Computed values

Q: What does GGA-PBEsol give for the (010) surface of Y2IrSi2 (C2/m) (6.3 Å film)?
A: The specific surface energy is 1.9 J/m2.